Computed values

- Sc3Ir2Zn (P4/mmm), (110)-oriented surface, 6.7 Å film: r²SCAN+SOC (remark: doubtful) density of states within about 0.2 eV of the Fermi level 0.646 states/eV per atom
- WRh8, slab cut parallel to the (110) plane, about 11 Å thick ({100} on the underlying cubic axes): LDA density of states within about 0.2 eV of the Fermi level 1.178 states/eV per atom
- MgIn2 (P-62m), (10-10) surface, 14.5 Å film: LDA (remark: doubtful) density of states within about 0.2 eV of the Fermi level 0.517 states/eV per atom
- V3Ru4Ni (I4/mmm), (100)-oriented surface, 10.5 Å film: r²SCAN density of states within about 0.2 eV of the Fermi level 0.962 states/eV per atom